DFT results

## Sc₂Co₃Si (scandium cobalt silicide) (P6₃/mmc), (101̄3)-oriented surface
r2SCAN results
surface formation energy: 2.00 J m⁻²

## Ag2CuPO4 (P1), no spin
r2SCAN results
mean atomic volume: 12.8 A^3/atom